SiO$_2$ (amorphous, F coverage 4.1 nm⁻²), etch step (*O)SiF3 + ClF3(g) → *OClF2 + SiF4(g) (ClF3 breaking the last Si-O back bond; once the site has reacted with 2 HF), Si center with bond distances of 1.56, 1.57 and 1.57 Å to F and 1.60 Å to O before reaction, 1.60 Å bond cleaved, 1.45 nm² simulation cell by HSE06-D3(BJ)//r2SCAN+rVV10 (remark: not checked against measurements; a better way to the gas may need less; one patch of a glass that a learned potential made; one site of one small amorphous model; the surface is metastable, as it has a lower form) → E$_{des}$ of the gaseous product 0.38 eV